| Compound | Space group | System | Functional | Remark | Result |
|---|---|---|---|---|---|
| trigonal MgLaNi$_2$As$_2$ (11-20) | P-3m1 | 8.2 Å film | DFT-HSE06 | - | calculated band gap 0.00 eV |
| tetragonal Mo$_3$Si$_4$ | I4/mmm | neutral antisite Mo on the Si sublattice (10-fold site), 35-atom cell, Mo-rich | DFT (LDA) | doubtful: it includes the strain energy of another functional's geometry | formation energy 1.84 eV |
| tetragonal CuO (copper(II) oxide) | P4$_2$/mmc | Pb dopant on a Cu site, 5% Pb | DFT (LDA) | - | density of states within about 0.4 eV of the Fermi level 0.528 states/eV per atom |
| monoclinic Ga$_2$Al$_3$Sb$_2$P$_3$ | Cm | - | DFT-PBEsol | - | electron effective mass 0.37 m_e |
| monoclinic Ga$_3$Al$_3$P$_4$As$_2$ | Cm | neutral Al vacancy (next to 4 P), 36-atom cell | DFT-PBEsol | doubtful | net spin moment of the cell 0.257 μB; largest spin moment on one atom 0.050 μB |
| CaPt2 | P63/mmc | - | SOGGA | - | density of states within about 0.4 eV of the Fermi level 0.595 states/eV per atom |
| Cu3K2RbAs2 | R-3m | Sn(As), 1 in 8 | DFT-r2SCAN | - | calculated widest gap near the Fermi level 0.710 eV; calculated gap between filled and empty levels 0.000 eV |
| Sr4IrO6 | R-3c | - | DFT-HSE06 | - | largest spin moment on one atom 0.698 μB |
| tetragonal BaRuP (100) | P4/nmm | 6.0 Å film | vdW-DF2 | - | density of states within about 0.2 eV of the Fermi level 0.919 states/eV per atom |
| trigonal Sc$_3$Rh$_2$ | P-3m1 | - | PBEsol+DMFT | - | largest lasting moment of a d shell in the paramagnet 0.028 μB; largest instantaneous moment of a d shell 1.159 μB; mass enhancement of the quasiparticles 1.007 |
| monoclinic Sn$_2$O$_3$ (ditin trioxide) | C2/m | neutral O vacancy (site 1 of 3), 30-atom cell | DD-RSH-CAM | - | calculated widest gap near the Fermi level 1.741 eV; calculated gap between filled and empty levels 1.741 eV |
| trigonal Au$_7$In$_3$ | P-3c1 | Pd dopant on an Au site (next to 7 Au and 3 In), 1 in 42 | vdW-DF3-opt2 | - | density of states within about 0.4 eV of the Fermi level 0.258 states/eV per atom |
| Ti2Au2AlIn | Amm2 | - | SG4 | - | calculated band gap 0.00 eV |
| tetragonal Hf$_2$RhAu$_3$ (110) | P4mm | 9.8 Å film | TM | doubtful: it includes the strain energy of another functional's geometry | surface energy 1.77 J/m2 |
| tetragonal MgMn$_2$Rh$_3$ | P4/mmm | - | DFT-r2SCAN | - | formation energy -0.44 eV/atom |
| tetragonal Ni$_3$ZnAl$_2$ | P4/mmm | - | MACE-MPA-0 (machine-learned potential) | without LO-TO splitting | highest zone-center phonon 319 cm-1 |